First-principles data

[GGA-PBEsol] CsBrF6 in R-3m, (11-20) surface, 5.8 Å film: surface formation energy = 0.07 J/m2
[rVV10] rhombohedral Te2As2S in R-3m (remark: doubtful): harmonic mean of the directional hole effective masses = 0.275 m_e